gas-phase dissociative electron attachment e⁻ + NbF5(OMe2) → NbF5⁻ + Me2O
functional: ωB97M-V//ωB97X-D3(BJ)
remark: not checked against measurements
thermochemical threshold energy at 0 K: -0.94 eV